K2NaAlF6 (Fm-3m) / r2SCAN+SOC / spin-orbit split-off energy 0.032 eV / hole-band spin splitting 0.00 meV / valence-band spin-splitting coefficient α 0.00 eV Å / magnitude of the conduction-band spin splitting 0.00 meV / SOC-induced spin-splitting parameter α (conduction band) 0.00 eV Å
BaCaYSbO6 (F-43m) / r2SCAN+SOC / spin-orbit split-off energy 0.018 eV / hole-band spin splitting 0.00 meV / magnitude of the conduction-band spin splitting 0.00 meV